Calculated properties

Formula & Space group & Theory & Result & measured \\
\hline
C10H8Cl2N2S2Si & P-1 & r2SCAN+rVV10 & CBM effective mass 4.00 m_e & - \\
Ba3Mg7Pt4 & C2/m & r²SCAN & mean net atomic charge of Ba from Bader analysis 1.12 e; mean net atomic charge of Mg from Bader analysis 1.25 e; mean net atomic charge of Pt from Bader analysis -3.02 e & - \\
C16H11ClN2OS2 & P-1 & r2SCAN+rVV10 & E_f 0.00 eV per atom & - \\
Sr3Ag8 & Immm & r²SCAN & optical reflectivity R at 450 nm 66 %; optical reflectivity R at 550 nm 67 %; optical reflectivity R at 633 nm 67 %; optical reflectivity R at 650 nm 68 % & - \\
CrCo2B4 & Immm & r²SCAN & nearest-neighbour B–B distance 1.72 Å; shortest Co–B distance 2.01 Å; shortest Cr–B distance 2.25 Å & - \\
BaEu2ZnO5 & Pnma & r²SCAN & electron m* (∥ c) 5.2 m_e; effective mass of electrons along the crystallographic b axis 13 m_e; electron effective mass along [100] 34 m_e & - \\
Co3Ir & P-6m2 & r²SCAN & Co 3d electron count per atom (filled states) 7.7; Co 3d-band center vs. EF (occupied states) -2.66 eV; Ir 5d electron count per atom (filled states) 8.0; Ir 5d-band center vs. EF (occupied states) -3.73 eV & - \\
La3Ni7Si4 & C2/m & r²SCAN & optical reflectivity R at 450 nm 47 %; optical reflectivity R at 550 nm 52 %; optical reflectivity R at 633 nm 57 %; optical reflectivity R at 650 nm 58 % & - \\
Ir2S3 & R-3c & r²SCAN & ΔE_hull 0.0 meV/atom; crystal binding energy relative to isolated atoms 5.13 eV per atom; mass per unit volume 9.74 g/cm³; ΔEf with SOC -0.503 eV per atom & Ir2S3 (Pbcn): cohesive energy 5.06 eV per atom, density 10.2 g/cm³, formation enthalpy -234 kJ/mol \\
Sr3Pt8Ga & R3m & r²SCAN & rigidity modulus 36.4 GPa; Young's modulus of elasticity 99.2 GPa; Poisson's ratio 0.36; mass per unit volume 13.5 g/cm³; incompressibility K 119 GPa; universal elastic anisotropy index 1.1 & - \\
Lu2Te3 & Fddd & r2SCAN+rVV10 & shortest Lu–Te distance 3.00 Å & - \\
FeCoP & P-62m & r²SCAN & shortest Fe–P distance 2.14 Å; shortest Co–P distance 2.29 Å & - \\